Calculated properties

Calculations on an O atom (in C5H8O2; bonded to C, and to Si of the surface; accepting an H bond from O) of reacted acetylacetone (enol) (turned into C6H11O2 (with CH3 from the slab, on Si)) on α-cristobalite SiO2(101) with a surface Si–CH3 density of 4.9 nm⁻² (adsorbed at a surface density of 0.61 × 10¹⁴ per cm²) with r2SCAN+rVV10 (remark: other products may be lower) yield a bond length O-C of 1.48 Å, a bond length O-Si (to the surface) of 1.64 Å, a hydrogen-bond length from H to its acceptor (accepted from O) of 1.94 Å and a height above the adsorbate-free surface's top heavy atom of -0.5 Å.
Calculations on a tungsten-for-indium substitution neighboring the gallium vacancy in monoclinic indium gallium zinc oxide (P2/m) (Ga and Zn ordered in rows, charge +1, spin 1/2, on the In site with 6 O at a mean 2.19 Å, about C1 symmetry, nucleus: Zn with 4 O at 1.94 to 2.00 Å, 1.97 Å from the atom with the most spin) with DD-PBE0 on HSE06 geometries (remark: not fully relaxed) yield a quadrupole coupling eQVzz/h of ⁶⁷Zn of -11.0 MHz and a net spin on the atom (in its Voronoi cell) of 0.009 electrons.